According to r2SCAN, Li2BeZnAs2 in P-4m2 has a magnetic moment of 0.00 μB per atom.
At the r2SCAN, for the best-conducting or the mean polarisation level, γ-titanium monoaluminide (remark: above a zero of ε1 at 1.44 eV that is too damped to count) shows an energy of the lowest plasmon for the best-conducting or the mean polarisation of 17.10 eV.
According to r2SCAN+rVV10, tetragonal ZnBaSbF in P4/nmm, tetragonal has a plasmonic quality −ε1/ε2 at 1550 nm of 0.00, a reflectance at 1550 nm of 22 %, a transmittance of daylight through a film 10 nm thick of 53 % and a contrast of the reflectance between polarisations at 1550 nm of 0 points.
According to the Bethe-Salpeter equation (on r2SCAN's bands), NH2F7 in Cmm2 has a binding energy of the lowest singlet exciton by the Bethe-Salpeter equation of 2.050 eV, a height of the first bright exciton above the lowest singlet of 454 meV and a total oscillator strength of the first bright exciton of 0.15 per nm³.
At the r2SCAN+rVV10 level, tetragonal AuRaO₂ in P4/mmm, tetragonal shows a density of 10.65 g/cm³, an energy above competing phases of 89 meV/atom, a cohesive energy of 4.31 eV/atom and a states at Fermi level of 0.11 per eV per atom.
At the HSE06 level, orthorhombic indium(II) sulfide in Cmc2₁, orthorhombic shows a magnetic moment of 0.00 μB per atom.
According to PBEsol with the coupling to phonons, with spin-orbit coupling, tetragonal MgRa₂ in I4/mmm, tetragonal has a Sommerfeld coefficient γ, with spin-orbit coupling of 9.71 mJ/(mol K²).
According to r2SCAN, MgPd2Zn in I4/mmm has a share of sunlight that a flat surface absorbs of 30 %, a plasmonic quality −ε1/ε2 at 633 nm of 0.75, a reflectance at 633 nm of 66 %, a transmittance of daylight through a film 10 nm thick of 38 %, a contrast of the reflectance between polarisations at 633 nm of 21 points and a ratio of the second-greatest to the greatest of the three principal plasma energies of 0.68.